DFT results

Within GGA-PBEsol, Sr- and W-codoped o-Hf0.5Zr0.5O2 (Pca2₁), Sr at 6.25% and W at 6.25% of the cation sublattice (zero external stress, random alloy modelled by one Hf14Zr14Sr2W2O64 SQS) (remark: not checked against measurements) is found to have a lattice constant a of 5.258 Å, a lattice constant b of 5.066 Å and a lattice constant c of 5.089 Å. Within LDA, Sb-doped layered hexagonal AlN (8.33% of cation sites, layers held flat) (zero external stress, random alloy modelled by one Al44Sb4N48 SQS) (remark: not checked against measurements) is found to have a lattice constant a of 3.344 Å and a lattice constant c of 4.183 Å. Within r²SCAN+rVV10, wurtzite GaN with Ca on 12.5% of the cation sites and Ge on 12.5% of the cation sites (stress-free, one quasi-random Ga36Ca6Ge6N48 cell) (remark: not checked against measurements) is found to have a lattice constant a of 3.246 Å and a lattice constant c of 5.241 Å. Within GGA-PBEsol, In-substituted SrHfO3 perovskite (2 In replacing Hf, 1 O vacancy, 8-f.u. cell) (most stable configuration found, stress-free, Pm symmetry, pseudocubic setting (a ≤ b ≤ c)) (remark: not checked against measurements) is found to have a lattice constant a of 4.075 Å, a lattice constant b of 4.079 Å, a lattice constant c of 4.087 Å, a volume per formula unit of 67.93 Å³, a mean bond angle at the anions that join octahedra of 155.4 degrees and a largest deviation of a cell angle from 90° of 0.5 degrees. Within r²SCAN+rVV10, rs-AlN with 25 cation% Mg and 12.5 cation% V (zero external stress, random alloy modelled by one Al30Mg12V6N48 SQS) (remark: not checked against measurements) is found to have a lattice constant a of 4.120 Å. w-GaN with 2.08% P on the anion sublattice (unstrained Ga48PN47 supercell) was studied in HSE (remark: not checked against measurements), where its lattice constant a equals 3.198 Å and its lattice constant c equals 5.202 Å. Within r²SCAN+rVV10, Si- and Ce-codoped o-HfO2 (Pca2₁), Si at 3.12% and Ce at 3.12% of the cation sublattice (zero external stress, random alloy modelled by one Hf30SiCeO64 SQS) (remark: not checked against measurements) is found to have a lattice constant a of 5.250 Å, a lattice constant b of 5.015 Å and a lattice constant c of 5.047 Å. Within LDA, Li-substituted wurtzite ZnO, 4.17% on cation sites, with 2.08% of O sites vacant to compensate (zero external stress, random alloy modelled by one Zn46Li2O47 SQS) (remark: not checked against measurements) is found to have a lattice constant a of 3.192 Å and a lattice constant c of 5.150 Å. rock salt ZnO with Y on 4.17% of the cation sites and compensating vacancies on 2.08% of the cation sites (stress-free, one quasi-random Zn45Y2O48 cell) was studied in r²SCAN+rVV10 (remark: not checked against measurements), where its lattice constant a equals 4.280 Å. Within r²SCAN, Sr- and Nb-codoped o-Hf0.5Zr0.5O2 (Pca2₁), Sr at 6.25% and Nb at 12.5% of the cation sublattice (zero external stress, random alloy modelled by one Hf13Zr13Nb4Sr2O64 SQS) (remark: not checked against measurements) is found to have a lattice constant a of 5.288 Å, a lattice constant b of 5.065 Å and a lattice constant c of 5.119 Å. Within r²SCAN+rVV10, polar orthorhombic (Pca21) Hf0.5Zr0.5O2 with N on 3.12% of the anion sites and compensating vacancies on 1.56% of the O sites ((001) growth plane, -2% biaxial strain, disorder represented by a single quasi-random Hf16Zr16O61N2 supercell) (remark: not checked against measurements) is found to have a lattice constant a of 5.143 Å, a lattice constant b of 4.941 Å and a lattice constant c of 5.150 Å. Within r²SCAN+rVV10, layered hexagonal phase of AlN containing zinc at 16.7% and zirconium at 16.7% of the cation sites, constrained to stay flat (epitaxial constraint: wurtzite-phase (0001), biaxial strain -3%, single quasirandom configuration, Al32Zn8Zr8N48) (remark: not checked against measurements) is found to have a lattice constant a of 3.124 Å and a lattice constant c of 5.014 Å. zinc blende GaN co-doped with 16.7% Sr and 16.7% Si on the cation sites (zero external stress, random alloy modelled by one Ga32Sr8Si8N48 SQS) was studied in GGA-PBEsol (remark: not checked against measurements), where its lattice constant a equals 4.606 Å. carborundum (F-43m, #216) (at a constant hydrostatic pressure of 8 GPa) was studied in r²SCAN, where its lattice constant a equals 4.307 Å. Measurements on SiC (3C, F-43m) at ambient pressure find a = 4.357 Å. layered hexagonal AlN (layers constrained to be planar) co-doped with 2.08% Hf on the cation sublattice and 2.08% C on the anion sublattice (zero external stress, random alloy modelled by one Al47HfCN47 SQS) was studied in r²SCAN (remark: not checked against measurements), where its lattice constant a equals 3.304 Å and its lattice constant c equals 4.167 Å. Within GGA-PBEsol, layered hexagonal phase of AlN containing magnesium at 16.7% and silicon at 16.7% of the cation sites, constrained to stay flat (epitaxial constraint: wurtzite-phase (0001), biaxial strain -3%, single quasirandom configuration, Al32Mg8Si8N48) (remark: not checked against measurements) is found to have a lattice constant a of 3.032 Å and a lattice constant c of 4.829 Å.